| crystal | symmetry | system | method | remark | result |
|---|---|---|---|---|---|
| stibnite Sb2S3 | Pnma | +3% biaxial strain in the (001) plane | r²SCAN+D3(BJ) | - | E_strain 8.562 meV/atom; direction-averaged in-plane stress σ_ip (positive for tension) 1.773 GPa |
| thortveitite-type scandium pyrogermanate | C2/m, No. 12 | +0.75% biaxial strain in the (100) plane | r2SCAN | - | E_strain 0.886 meV/atom; direction-averaged in-plane stress σ_ip (positive for tension) 1.518 GPa |
| Ag3Ti | P63/mmc, No. 194 | -1% biaxial strain in the (0001) plane | HSE03 | doubtful | E_strain 2.123 meV/atom; direction-averaged in-plane stress σ_ip (positive for tension) -1.897 GPa |
| Cd2MgS3 | P3m1, No. 156 | -1% biaxial strain in the (0001) plane | r2SCAN | - | E_strain 1.441 meV/atom; direction-averaged in-plane stress σ_ip (positive for tension) -0.953 GPa |
| ordered In0.25Ga0.5Al0.25As | Amm2, No. 38 | -1% uniaxial strain along [100] | PET-OMat-S (machine-learned potential) | - | E_strain 0.699 meV/atom; applied uniaxial stress (σ > 0 for tension) -0.894 GPa |
| Al3P2As | I-4m2 | -0.5% biaxial strain in the (110) plane | GFN1-xTB (tight binding) | - | E_strain 0.320 meV/atom; direction-averaged in-plane stress σ_ip (positive for tension) -0.488 GPa |
| H4Lu2S2Sr | I4/mmm, No. 139 | +1% uniaxial strain along [100] | LDA | - | E_strain 0.618 meV/atom; applied uniaxial stress (σ > 0 for tension) 1.530 GPa |
| MoPt2 | Immm, No. 71 | -1% uniaxial strain along [010] | PET-OMAD-S (machine-learned potential) | - | E_strain 1.082 meV/atom; applied uniaxial stress (σ > 0 for tension) -2.415 GPa |
| InO4Rb2Tl | P2/m, No. 10 | -1% biaxial strain in the (010) plane | r2SCAN | - | E_strain 1.597 meV/atom; direction-averaged in-plane stress σ_ip (positive for tension) -1.605 GPa |
| tetragonal lead titanate | P4mm, No. 99 | -1% biaxial strain in the (110) plane | LDA | doubtful: it relaxed to a cell whose proportions differ from the given one's by over 8% | E_strain 1.896 meV/atom; direction-averaged in-plane stress σ_ip (positive for tension) -2.419 GPa |
| 3R-copper gallium oxide | - | +1% biaxial strain in the (10-10) plane | PBEsol | - | E_strain 2.658 meV/atom; direction-averaged in-plane stress σ_ip (positive for tension) 3.848 GPa |
| wurtzite gallium arsenide | P63mc, No. 186 | -1.5% biaxial strain in the (11-20) plane, other dimensions held | bond-order (force field) | - | E_strain 5.867 meV/atom; direction-averaged in-plane stress σ_ip (positive for tension) -2.837 GPa |